formula, space group, case, functional, remark, result
Hf₃Zr₃AuSb₂, "P31m, no. 157", "Pb incorporated on the Sb sublattice (PbSb), 1 of 6 replaced", r2SCAN, -, density of states within about 0.4 eV of the Fermi level 0.599 states/eV per atom
NaAg3S2, Fd-3m, "neutral Ag vacancy, 24-atom cell", HSE06, "doubtful: a missing or small moment may come from starting with too little spin, or none", calculated widest gap near the Fermi level 1.846 eV; calculated gap between filled and empty levels 0.000 eV
As10Te3, R-3m, "neutral As vacancy (site 1 of 5), 52-atom cell", r2SCAN+D3(BJ), -, density of states within about 0.4 eV of the Fermi level 0.202 states/eV per atom
La₄As₂SbBi, "P2/m, no. 10", "Sr incorporated on the La sublattice (SrLa) (next to 3 As, 2 Bi and 1 Sb), 1 of 16 replaced", PBEsol, -, density of states within about 0.4 eV of the Fermi level 0.357 states/eV per atom
ZrNi₂Si₂, "I4/mmm, no. 139", -, PBEsol, -, density of states within about 0.4 eV of the Fermi level 0.612 states/eV per atom
Zr₃Pt₃ZnAl₂, "Amm2, no. 38", -, HSEsol+SOC, -, density of states within about 0.2 eV of the Fermi level 0.398 states/eV per atom
Pt₂AuAg₈, "C2/m, no. 12", -, r2SCAN, -, formation energy -0.03 eV per atom
Cs₄Sn₂Br₃ClI₄, "C2/m, no. 12", -, LDA, -, formation energy -1.73 eV per atom